Simulation summary

With PBE0-D3(BJ)//ωB97X-D3(BJ), we obtain for gas-phase negative ion formation via e⁻ + AgCl(PH3) → Ag(PH3) + Cl⁻ (remark: not checked against measurements) a thermochemical threshold energy at 0 K of 0.74 eV. Calculations on the reaction Ru(CH3NC(CH3)NCH2)* → Ru* + CH3NC(CH3)NCH2* on Ru/Si-terminated CsCl-type RuSi(110) with r2SCAN+rVV10//rev-vdW-DF2 (remark: this method puts whole depositions too far uphill) yield a reaction energy (each species adsorbed separately) of 0.65 eV. With TASK, we obtain for a Ga dangling bond (backed by three N) with added Cl near the interface of SiO2 on the polar faces of GaN (0.7 Å into the GaN from interface 1, the Ga face, (0001), of GaN against SiO2) (remark: one site in one model; one charge is only metastable; a lower structure may be missing; the passivant also bonds to other atoms; the same calculation in HSE06 missed its lab check) a transition level above valence band of GaN (+1/0) of -0.60 eV. Calculations on a vacancy of Zn in InGaZnO4 in P2/m (Ga and Zn ordered in rows, charge +1, spin 1/2, about C1 symmetry, nucleus: Zn with 5 O at 1.95 to 2.21 Å, 2.87 Å from the atom with the most spin) with HSE06 (remark: the state is in doubt; the isotropic part lacks core polarization) yield a principal ⁶⁷Zn hyperfine value (smallest in size) of -1.32 MHz, a principal ⁶⁷Zn hyperfine value (middle in size) of 2.71 MHz and a principal ⁶⁷Zn hyperfine value (largest in size) of -2.73 MHz. With HISS, we obtain for a defect pair of substitutional Te and substitutional Au in Si (spin magnetic moments of 2 and 1 μB in charge states +1 and 0, respectively) (remark: the spin is unsure; such barriers missed their lab check, and real ones can be far lower) a Marcus capture barrier (electron capture at charge +1) of 0.53 eV and a Marcus capture barrier (hole capture at charge 0) of 0.30 eV. With r2SCAN+rVV10, we obtain for a free-standing (101) film of 4 cation layers cut from anatase (I41/amd) TiO2 (2×1 cell, with 2 NH3 taken up on each face per 39 Å² cell) (remark: not checked against measurements) a spacing between cation layers 1 and 2 (counted from the surface, mean of both faces) of 3.523 Å and a spacing between cation layers 2 and 3 (counted from the surface, mean of both faces) of 3.497 Å. Calculations on the reaction OH(surface) + 1/2 F2(g) → F(surface) + 1/2 O2(g) + 1/2 H2(g) on β-Si3N4(0001) with surface densities of 6.0 nm⁻² OH and 6.0 nm⁻² NH, following replacement of 4.0 nm⁻² OH with F (lateral cell area of 1.50 nm²) with rev-vdW-DF2//r2SCAN+rVV10 (remark: not checked against measurements; the starting surface has a lower form) yield a mean reaction energy (from zero up to this coverage) of -0.64 eV. Calculations on the reaction Ru(EtCp)2 → C14H17Ru* + H* (by C-H scission; Ru(EtCp)2 = bis(ethylcyclopentadienyl)ruthenium) at a full inhibitor layer of 1,3-dimethylimidazol-2-ylidene (bound by IMe → C5H7N2* + ½ H2; 3.4 per nm²) on bare Cu(111) (1.48 nm² cell) with rev-vdW-DF2//r2SCAN+rVV10 (remark: not checked against measurements; an unconfirmed saddle; the inhibitors move aside, over an unknown barrier) yield a transition-state energy (relative to the separated reactants) of 2.04 eV, an activation barrier (from the adsorbed state) of 2.65 eV and a shift of the transition-state energy by the inhibitor (inhibited less uninhibited surface, each at its best site) of 1.70 eV. Calculations on 4H-SiC (P63mc) doped with 3.8×10²⁰ cm⁻³ Sn (0.781% of the Si sublattice) (periodic array of neutral dopants, site beside 4 C (hexagonal), at the undoped r2SCAN lattice, a competing form, moved to the site beside 4 C (quasi-cubic), site symmetry 3m) with r²SCAN (remark: not checked against measurements) yield an energy relative to the preferred form with site symmetry 3m of 0.04 eV, a mean nearest-neighbor distance of Sn of 2.086 Å, a shortest nearest-neighbor distance of Sn of 2.085 Å, a longest nearest-neighbor distance of Sn of 2.089 Å and a displacement of Sn from the lattice site of 0.01 Å. With PBE0-D3(BJ)//ωB97X-D3(BJ), we obtain for the gas-phase dissociative electron attachment e⁻ + tBuCl → tBu + Cl⁻ (parent molecule: tert-butyl chloride) (remark: not checked against measurements) a thermochemical threshold energy at 0 K of -0.06 eV. With r2SCAN+rVV10//rev-vdW-DF2, we obtain for the elementary step CH2NH2* + * → CH2NH* + H* on CoSi2(111) with Si termination (remark: the same calculation in rev-vdW-DF2 missed its lab check) an activation barrier from the adsorbed reactant of 1.11 eV. With r²SCAN, we obtain for an H atom (nearest O at 0.996 and 2.70 Å; its O has Ga at 1.91 Å (which has 5 O), Ga at 2.02 Å (6 O), Ga at 2.33 Å (5 O)) at interstitial H (charge 0; as a hydroxyl; nearest metals Ga at 2.1 Å, Ga at 2.5 Å, Ga at 2.6 Å, Ga at 3.0 Å and Ga at 3.0 Å) in amorphous Ga2O3 (remark: not checked against measurements; a learned potential made the glass; it may ionize in a larger cell; this form is never the stable one in HSE06) an isotropic ¹H hyperfine coupling of -1 MHz, a principal ¹H hyperfine value (smallest in size) of -21.5 MHz, a principal ¹H hyperfine value (middle in size) of -25.0 MHz and a principal ¹H hyperfine value (largest in size) of 43.4 MHz. With r2SCAN+rVV10//rev-vdW-DF2, we obtain for the reaction Mo(Cp)* → Mo* + (Cp)* on Si-terminated Mo3Si(110) (remark: the same calculation in rev-vdW-DF2 missed its lab check) an activation barrier from the adsorbed reactant of 2.78 eV. Calculations on orthorhombic Pbcn Hf0.5Zr0.5O2 (polar-phase (001) in-plane lattice, ε∥ = -3%, this phase in its lowest-energy epitaxial orientation, single quasirandom Hf16Zr16O64 supercell) with LDA (remark: not checked against measurements) yield an energy relative to the polar Pca21 film of 78.0 meV per formula unit. Calculations on an O atom (bonded to 2 In and 1 Ga; to 2 In, 1 Ga and 1 Zn without the defect; 3.19 Å from the defect) at an O vacancy holding one H (charge +1; as H on metal; the missing O was bonded to 1 In, 1 Ga and 1 Zn; nearest metals Zn at 1.7 Å, In at 2.1 Å, Ga at 2.5 Å, Ga at 3.0 Å and Zn at 3.6 Å) in amorphous mixed oxide of indium, gallium and zinc in the atomic proportions 2:1:1 with r²SCAN (remark: not checked against measurements; a learned potential made the glass; includes a lasting rearrangement of the glass; without the cell's charged background, about 0.2 eV higher per unit of positive charge; with the core hole its sign may differ) yield an initial-state O 1s binding-energy shift (relative to its element's mean in the defect-free film) of 0.22 eV and an initial-state O 1s binding-energy shift (relative to the same atom without the defect) of -0.07 eV. With ωB97M-V//r2SCAN+rVV10, we obtain for adsorbed SiH4 on clean AlN(10-10) (coverage 1.08 per nm², reacted: split into SiH3 (on N) and H (on Al), 1 Si-H bond opened) (remark: not checked against measurements; other products may be lower) a reactive adsorption energy from the gas (negative if exothermic) of -2.60 eV.